Simulation summary

SevenNet-0 (machine-learned potential) run on rhombohedral BiNaSeTe in R3m, (112̄0) slab, film 6.5 angstroms in thickness finished: surface energy γ = 0.38 J/m2
GGA-PBEsol run on AlBAs₂, film with its surfaces parallel to the (112̄0) planes, parent-cubic {110} orientation, thickness of about 9 Å, with replacement of the outermost arsenic by phosphorus finished: EA = 4.65 eV
r²SCAN run on monoclinic manganese molybdate in P2/c, (001) slab, film 7.1 angstroms in thickness (remark: not the ground state) finished: work function φ = 4.82 eV
HSE06@PBE run on alpha-tin(II) selenide, two-dimensional structure, 3 layers thick finished: calculated direct gap Eg,dir = 1.381 eV [lab value: bulk SnSe (orthorhombic, Pnma): smallest direct gap 1.2 eV (300 K)]
GGA-PBEsol run on Hf2TiN3 in C2/m, O substituting for N (site 2 of 2), 1 in 15 finished: unit-cell edge length a = 5.413 angstrom, b = 9.340 angstrom, c-axis lattice parameter = 3.130 angstrom, avg. dopant–NN distance (6 neighbors) = 2.279 angstrom, relative change in mean atomic volume = 0.013 %
HSE06@PBE run on HgZn2S2Se in Imm2, (100) surface, 5.9 Å film finished: calculated direct gap Eg,dir = 2.651 eV
LAK run on kyanite (Al₂SiO₅), neutral O vacancy defect (Vac_O) (site 9 of 10), 32-atom host supercell, chemical potentials taken from the elemental phases (remark: doubtful: it includes the strain energy of another functional's geometry) finished: E_form = 6.73 eV
GGA-PBE run on Co2Pd in I4/mmm, (110) surface, 3.7 Å film finished: calculated Eg = 0.00 eV
r²SCAN run on VTiTe₄, Sb incorporated on the Te sublattice (Sb_Te) (next to 1 Ti and 2 V) in a sheet, 1/24 substitution (remark: doubtful) finished: M_tot per cell = 9.39 μB
r²SCAN run on Si7C in P-43m, As substituting for C, 1 in 4 (remark: doubtful) finished: average DOS within approximately ±0.4 eV of the Fermi level = 0.106 states/eV per atom
optB88-vdW run on orthorhombic ordered Hf₀.₂₅Zr₀.₇₅N in Cmmm finished: average volume per atom = 12.0 Å³/atom
PET-OMat-S (machine-learned potential) run on Co4Al3Fe in Im-3m finished: average volume per atom = 11.5 Å³/atom
LDA run on monoclinic Nb₄Hf₂B₃C₂ in C2 (remark: doubtful: it includes the strain energy of another functional's geometry) finished: formation enthalpy = -0.62 eV per atom
GGA-PBEsol run on Li4Mg4AsP3 in P-43m finished: orientationally averaged effective hole mass (harmonic average) = 0.350 m₀, G_VRH = 41.78 GPa, Hill Young's modulus EH = 99.75 GPa, frequency of the highest optical mode at Γ in the computed cell = 433.6 1/cm, energy of mixing ΔE_mix (reference states: LiMgP and LiMgAs, both in space group F4̄3m) = 2.567 meV per atom, Poisson's ratio (Hill) = 0.194
PBE+D3 run on SiC in P63mc, B substituting for C (site 1 of 2), under +4.5% of biaxial strain in the (0001) plane, 6.25% B finished: calculated largest energy gap near the Fermi level = 1.594 eV, calculated gap between the highest occupied and lowest unoccupied levels = 0.000 eV [lab value: undoped SiC (4H, P63mc): band gap 3.26 eV (300 K)]
GGA-PBEsol run on trigonal Al₆N₅P in P3m1, neutral Li at an interstitial site (Liᵢ), cell size N_atoms = 36 finished: displacement d_max of the most displaced host atom = 0.100 angstrom